Calculated properties

Q: What does WC give for AlAsPY [P3m1, #156]?
A: The mean electron effective mass is 0.15 m_e.

Task: estimate the HSE result for Cd3Mg3Se5Te [P3m1, #156].
Answer: lattice constant a 4.340 Å, lattice constant c 21.10 Å, density 4.500 g/cm³, mean distance to the nearest neighbour 2.623 Å, shortest distance from Se to its first shell of neighbours 2.579 Å and longest distance from Se to its first shell of neighbours 2.664 Å

Q: What does HSE give for HgGa2PbBr4 [C2/m] (remark: without LO-TO splitting)?
A: The highest zone-center phonon frequency is 129 cm-1.

Q: What does r²SCAN give for Fe2Si (diiron silicide) [P-3m1, #164] (remark: doubtful; without LO-TO splitting)?
A: The highest zone-center phonon frequency is 375 cm-1.

Q: What does LDA give for Al2As6BGa3 [P3m1, #156] (+0.8% biaxial strain parallel to (0001))?
A: The energy relative to the unstrained cell is 1.418 meV/atom and the mean in-plane stress, positive in tension is 1.358 GPa.

Q: What does HSE give for ordered Ga2.5Al0.5NSb2 [P3m1, #156]?
A: The volume is 22.9 Å³/atom.

Q: What does BEEF-vdW give for AgAl2AsSe2 [I-4m2, #119] (remark: doubtful)?
A: The hole mass (harmonic mean over directions) is 0.326 m_e.

Task: estimate the r²SCAN+D3(BJ)-ATM result for NV2Zn [R-3m, #166].
Answer: formation energy -0.75 eV/atom

Q: What does vdW-DF2 give for As4CaWZn2 [I-42m, #121]?
A: The density of states within about 0.2 eV of the Fermi level is 0.127 states/eV per atom.

Task: estimate the GGA-PBEsol result for CuPt4Al5 [P4/m].
Answer: volume 14.1 Å³/atom

Q: What does MACE-MPA-0 (machine-learned potential) give for ordered PtS0.25Se1.75 [P3m1, #156] (remark: doubtful: it includes the strain energy of another functional's geometry)?
A: The formation energy is -0.36 eV/atom.

Task: estimate the GGA-PBEsol result for In2Te5 (diindium pentatelluride) [I4/m, #87].
Answer: hole mass (harmonic mean over directions) 0.286 m_e, shear modulus (Hill average) 15.26 GPa, Young's modulus (Hill average) 36.37 GPa, elastic constant C11 42.33 GPa, elastic constant C12 3.49 GPa and elastic constant C13 8.44 GPa

Task: estimate the HSE06+BSE result for C2CuK [P42/mmc, #131].
Answer: binding energy of the lowest direct exciton 0.955 eV and energy of the lowest bright exciton 2.466 eV

Q: What does GGA-PBEsol give for Cu2MnSnSSe3 [Cm]?
A: The lowest optical phonon at the zone centre (negative if imaginary) is 57.39 cm⁻¹.

Task: estimate the HSE result for ClCs2I3Mg [Immm, #71].
Answer: formation energy -1.67 eV/atom

Task: estimate the LDA result for ClH3O [R3m, #160] (remark: doubtful: it relaxed to a cell whose proportions differ from the given one's by over 8%).
Answer: formation energy -1.21 eV/atom